Simulation summary

Cd₃Te₅Zn₂ [I4̄m2], (100) slab, d_slab = 4.5 Å; r2SCAN meta-GGA; IP 5.5 eV
In₅NP₄ [R3m], (112̄0) slab, d_slab = 6.1 Å; HSE06 hybrid DFT; IP 5.6 eV
HfP₂Sr [R3m], (112̄0) slab, d_slab = 5.7 Å; HISS; IP 4.0 eV
LiLa2TaO6 [R-3], (11-20) surface, 11.3 Å film; r2SCAN meta-GGA (remark: doubtful: the cells may differ in a second way, such as a distortion that only some of them made, so their differences needn't come from the stated change); IP 6.7 eV
La3NPSb [P21/m], (010) surface, 12.9 Å film; r2SCAN meta-GGA; IP 3.1 eV
As₂Ge₂KNa, film with its surfaces parallel to the (112̄0) planes, approximately 8 Å thick; HSE12s; IP 3.4 eV
BN₂Sc [P3m1], (112̄0) slab, d_slab = 4.6 Å; HLE17; IP 4.2 eV
NaP, (001) film, about 10 Å thick, with Li for the outermost Na; DFT (PBEsol); IP 3.6 eV
Cl₆Mg₂Mn, O_Cl center (next to 1 Mg and 2 Mn) in a sheet, 1 out of 18; r2SCAN meta-GGA (remark: doubtful); IP 6.6 eV
CrRaS₂, film with its surfaces parallel to the (001) planes, thickness t ≈ 9 Å (ordered-cell indices), Se substitution at the outermost S sites; HSE06 hybrid DFT; IP 4.0 eV
wolframite-type ScTaO4 [P2/c], (110) surface, 11.0 Å film; TASK; IP 6.6 eV
SiSn [C2], (100) slab, H-passivated thin film, t = 3.8 Å; DFT (PBEsol); IP 5.8 eV
Sn2HfSiO6 [R3], sheet, 4 layers; r2SCAN+rVV10 (remark: doubtful); IP 4.7 eV
BC₃K₂N₃ [Fdd2], (010) slab, d_slab = 6.6 Å; DFT-LDA; IP 4.0 eV
I₄LiY [P2/m], isolated sheet, 2 layers thick; DFT-LDA; IP 6.4 eV
Cl₆K₂LiSc [I4/m], (100) slab, d_slab = 10.3 Å; HISS; IP 8.4 eV
AgAlO2 [I-42d], (110) surface, 7.0 Å film; DFT-LDA; IP 6.1 eV
HfO₆PbSr₂ [P2₁/c], (010) slab, d_slab = 5.9 Å; TASK; IP 5.1 eV
BaSb₂Th [R3̄m], (112̄0) slab, d_slab = 9.2 Å; DFT (PBEsol); IP 3.7 eV
K₂S₄SrZn₂ [C2/m], (010) slab, d_slab = 8.0 Å; PBEsol+D3(BJ); IP 4.0 eV
NaSnF2Br [P21/m], (010) surface, 8.1 Å film; DFT-LDA; IP 5.9 eV
BiCuSe₃Sr [P2₁/m], (010) slab, d_slab = 8.2 Å; optB88-vdW; IP 4.7 eV
HgTe₂Zn [Pna2₁], (100) slab, d_slab = 11.5 Å; HISS; IP 5.8 eV
strontium nitride fluoride, film with its surfaces parallel to the (001) planes, roughly 13 Å in thickness, outermost F sites occupied by Cl; HSE06 hybrid DFT; IP 3.6 eV